First-principles data

We ran ωB97X-D3(BJ) on gaseous Ru(CO)4(NH3) (name: amminetetracarbonylruthenium) and found that its zero-point vibrational energy is 1.967 eV.
We ran ωB97X-D3(BJ) on gaseous AsH2Br⁺ (doublet, cation of: bromoarsine) and found that its zero-point vibrational energy is 0.446 eV.
We ran ωB97X-D3(BJ) on gaseous SnCl4(PMe3)⁺ (doublet, in loosely held pieces, cation of: tetrachloro(trimethylphosphine)tin) and found that its zero-point vibrational energy is 3.245 eV.
We ran ωB97X-D3(BJ) on gaseous NH2Br⁺ (doublet, cation of: bromoamine) and found that its zero-point vibrational energy is 0.686 eV.
We ran ωB97X-D3(BJ) on gaseous HfCp2H (name: bis(cyclopentadienyl)hydridohafnium) and found that its zero-point vibrational energy is 4.765 eV.
We ran ωB97X-D3(BJ) on gaseous RhCp(CO)(PMe3)⁻ (doublet, anion of: carbonyl(cyclopentadienyl)(trimethylphosphine)rhodium) (remark: the ion is at best metastable) and found that its zero-point vibrational energy is 5.555 eV.
We ran ωB97X-D3(BJ) on gaseous WEtF5 (name: ethylpentafluorotungsten) and found that its zero-point vibrational energy is 2.110 eV.
When gaseous Y(MeCp)2⁻ (singlet, anion of: bis(methylcyclopentadienyl)yttrium) is calculated with ωB97X-D3(BJ), the zero-point vibrational energy is 6.060 eV.
We ran ωB97X-D3(BJ) on gaseous AlH(iBu) (name: hydrido(isobutyl)aluminium) and found that its zero-point vibrational energy is 3.459 eV.
When gaseous CHBrI⁺ (singlet, cation of: bromoiodomethyl radical) is calculated with ωB97X-D3(BJ), the zero-point vibrational energy is 0.432 eV.
We ran ωB97X-D3(BJ) on gaseous SnCl(OMe)⁺ (doublet, cation of: chloro(methoxo)tin) and found that its zero-point vibrational energy is 1.066 eV, its lowest harmonic vibrational wavenumber is 46 cm^-1 and its maximum harmonic wavenumber ν̃_max is 3160 cm^-1.
When gaseous TiCp(OH)2 (name: (cyclopentadienyl)dihydroxotitanium) is calculated with ωB97X-D3(BJ), the zero-point vibrational energy is 3.016 eV.
When gaseous In(allyl)Me⁺ (singlet, cation of: (allyl)(methyl)indium) is calculated with ωB97X-D3(BJ), the zero-point vibrational energy is 2.895 eV.
We ran ωB97X-D3(BJ) on gaseous S(O)H (name: hydridooxosulfur) and found that its zero-point vibrational energy is 0.291 eV.
When gaseous allyl⁺ (singlet, cation of: allyl radical) is calculated with ωB97X-D3(BJ), the zero-point vibrational energy is 1.872 eV, the lowest harmonic vibrational wavenumber is 299 cm^-1 and the maximum harmonic wavenumber ν̃_max is 3268 cm^-1.
When gaseous CdH2⁺ (doublet, cation of: cadmium dihydride) is calculated with ωB97X-D3(BJ), the zero-point vibrational energy is 0.159 eV.